Computed values

r²SCAN predicts that CrCuAl [P4/nmm] has a unit cell dimension a of 2.942 Å and a length of lattice vector c of 8.515 Å.
rev-vdW-DF2 predicts that the (10-10) face of hafnium nitride (HfN) [P63/mmc] (5.4 Å film) (remark: doubtful: it includes the strain energy of another functional's geometry) has a surface formation energy of 2.39 J m-2.
HSE06 predicts that a neutral zinc monovacancy (next to 3 S and 1 Se) in Be2Zn3S3Se2 [R3m] (70-atom cell) (remark: doubtful) has a total spin moment per cell of 2 μB.
optB86b-vdW predicts that germanium-site bismuth in orthorhombic germanium monosulfide [Pnma] (1 in 16) (remark: doubtful: it includes the strain energy of another functional's geometry) has a substitution energy E_sub of 0.60 eV.
HISS gives the (1 1 0) face of RhCu4Al5 [P4/m] (18.6 Å film) (remark: doubtful: it includes the strain energy of another functional's geometry) a surface formation energy of 1.63 J m-2.
PBEsol+U gives silver-site iron in AgNCO [R-3] (1 in 6) a total spin moment per cell of 3 μB and a largest on-site spin moment of 3.070 μB.
r2SCAN+D3(BJ) gives a neutral Ca vacancy (site 1 of 2) in Ca4Sn3GeN8 [R-3m] (32-atom cell, from the pure elements) (remark: doubtful: it includes the strain energy of another functional's geometry) an E_f of 5.96 eV.
r2SCAN+rVV10 predicts that Ta4CoP [P4/mcc] (remark: doubtful: it includes the strain energy of another functional's geometry) has an E_f of -0.49 eV/atom.